1. bare copper(111) versus amorphous SiO2, OH coverage 4.1 nm⁻², initial uptake of tetrakis(dimethylamido)zirconium after the inhibitor (dimethylamino)trimethylsilane (100 Pa; a layer with a one-molecule gap in each cell wherever it stays), precursor at 10 Pa: transition-state theory on optB88-vdW//r²SCAN+rVV10 (no better than guessing on published processes) (remark: r2SCAN+rVV10 missed its lab check on sticking probabilities; first steps on ideal surfaces, not a film's selectivity; one patch of a glass that a learned potential made; the slab has a lower form; this approach missed its lab check on selectivity; uptake on Cu(111) may be too high; uptake on SiO2 is rough) orders of magnitude by which uptake on Cu(111) is faster than on SiO2 at 150 °C 1.4, orders of magnitude by which uptake on Cu(111) is faster than on SiO2 at 250 °C 2.8